DFT results

Calculations on the aqueous conversion of [Ni(C2H3O2)3(H2O)3]⁻ (octahedral, triplet, ligand bound by 3 carboxyl O) to [Ni(C2H3O2)3(H2O)]⁻ (octahedral, triplet, ligand bound by 5 carboxyl O) (balanced by liquid water; ligand, in any protonation state: acetate) with LC-ωPBE-D3(BJ)/SMD//B3LYP-D4 with no outer waters (remark: not checked against measurements) yield a ΔG°(25 °C) of -12.8 kJ mol⁻¹. Calculations on the H_i–Si_Hf complex in HZO (Pc) (polar orthorhombic phase, Hf and Zr in alternate (001) planes, charge 0, spin 1/2, about C1 symmetry) with DD-PBE0 on HSE06 geometries (remark: this charge is never the stable one) yield a sum of H atomic spin populations of 0.22 electrons, a sum of Hf atomic spin populations of 0.01 electrons, a sum of O atomic spin populations of 0.36 electrons, a sum of Si atomic spin populations of 0.39 electrons and a sum of Zr atomic spin populations of 0.03 electrons.